Calculated properties

* ordered W0.5Mo0.5Rh3 (P-6m2): HSE12 theoretical band gap 0.00 eV
* Cu2AgIr (P4/mmm), at 10 GPa: r2SCAN+SOC theoretical band gap 0.00 eV
* TaNbMo2C2 (P3m1): r²SCAN theoretical band gap 0.00 eV
* PbGe3O8 (Cmmm), on the lattice of SnGe3O8: HSE06 theoretical band gap 2.69 eV
* ordered BaSe0.5Te0.5 (P4/mmm): r²SCAN theoretical band gap 2.13 eV
* In4AlAs2P3 (Imm2): HSE06 theoretical band gap 1.27 eV
* AlPtCoTi (I-4m2): LDA theoretical band gap 0.00 eV
* GaBNAs (P-6m2), -1% biaxial strain in the (0001) plane: GW (G₀W₀@r2SCAN) theoretical band gap 0.39 eV
* La4PAsSb2 (P2/m), +0.5% uniaxial strain along [001]: PBEsol theoretical band gap 0.00 eV
* bixbyite-type alumina: LC-ωPBE+SOC theoretical band gap 13.11 eV; vs observed: Al2O3 (α, R-3c): band gap = 8.8 eV (direct)
* ordered Rb0.6Li0.4I (Immm): PBEsol theoretical band gap 3.54 eV
* AlAgSiSe4 (I-4), -1% uniaxial strain along [001]: HSE06 theoretical band gap 2.85 eV
* CuAlS2 (P63/mmc): HSE06 theoretical band gap 2.44 eV; vs observed: CuAlS2 (I-42d): band gap = 3.4 eV
* YCN2F (Cmcm): LDA theoretical band gap 2.64 eV
* Bi5SbWO12 (P1): DSH theoretical band gap 3.72 eV
* CoCd4 (I4/m), +2.25% biaxial strain in the (001) plane, other dimensions held: HSEsol theoretical band gap 0.00 eV
* MoVTi2N2 (Imm2), -2% uniaxial strain along [001]: r²SCAN theoretical band gap 0.00 eV
* Sr2Al3Zn (R-3m): OFR2 theoretical band gap 0.00 eV
* Ba2AlSi3 (Imm2), on the lattice of Ca2AlSi3: HISS theoretical band gap 0.00 eV
* ZnBeSeTe (R3m): PBEsol theoretical band gap 1.43 eV
* NiRhZr6 (Pm-3), on the lattice of Nb6RhNi: LDA theoretical band gap 0.00 eV
* TaRbSCl4 (C2), -2% biaxial strain in the (010) plane: TASK theoretical band gap 3.29 eV
* Ir4Sb4TeSe3 (R3): r2SCAN+SOC theoretical band gap 1.20 eV
* Au5Rh3Ti4 (C2/m): HSE06 theoretical band gap 0.00 eV